When a substitutional Au impurity at the Ga site (Au_Ga) in GaAs (charge state +1, total spin 3/2, approximate point group C3v) is calculated with r2SCAN on HSE06 geometries (remark: the ground state is unsure), the total arsenic spin population is 2.19 electrons, the total gold spin population is 0.42 electrons and the total gallium spin population is 0.38 electrons.